Computed values

Within RPBE, Zn at the Σ7 (21-30)[0001] symmetric tilt grain boundary in hcp Ru (one solute atom per 0.61 nm²) (remark: only its sign in r2SCAN was checked against measurements; the host has moments that may be an artifact) is found to have a Rice-Wang change in work of separation per solute atom, solute left in its as-cleaved position (negative if embrittling) of -0.51 eV.
Within PBEsol, P at the Σ5 (001) twist boundary in face-centred cubic Cu (area per solute atom of 0.64 nm²) (remark: only its sign in r2SCAN was checked against measurements) is found to have a Rice-Wang change in work of separation per solute atom, solute left in its as-cleaved position (negative if embrittling) of -0.38 eV.
C11b WSi2 with Al substituted on W sites at the (114)[1-10] symmetric tilt grain boundary (area per solute atom of 0.82 nm²) was studied in RPBE (remark: not checked against measurements), where its Rice-Wang embrittlement energy per solute atom, signed negative for embrittlers and positive for cohesion enhancers, solute at its lowest-energy site on either fracture surface equals -1.55 eV.
Within RPBE, Al3Sc(111) / TaN(0001) (WC type, N-terminated) coincidence interface containing interstitial C (A = 0.87 nm² per solute, coincidence lattice of 1:4 surface meshes, azimuthal rotation 0°, TaN strained by -1.6% and -1.6%) (remark: the same calculation in r2SCAN missed its lab check; an idealized interface, with no sites tried inside the TaN; the conductor would break within itself first; the fracture surfaces are metastable) is found to have a Rice-Wang change in work of separation per solute atom, solute on the Al3Sc fracture surface (negative if embrittling) of -0.81 eV.